First-principles data

(0001) face of ruthenium with 25% of its hcp hollows filled by oxygen in a 2×2 superstructure, surface Ru atom (bonded to H, O and 9 Ru, and to C of the adsorbate; 1.1 Å below the adsorbate-free surface's top heavy atom) beside the adsorbed product of the step Ru(EtCp)2 → C14H17Ru* + H* (Ru(EtCp)2 dissociates at a C-H bond of an ethyl's CH3), coverage 0.99 per nm² by r2SCAN+rVV10 (remark: the product may have lower forms) -> Ru-H bond distance 1.95 Å, Ru-O bond distance 2.05 Å, d<sub>min</sub>(Ru–Ru) 2.54 Å, longest Ru–Ru bond length 2.85 Å, d(Ru–C_ads) 2.53 Å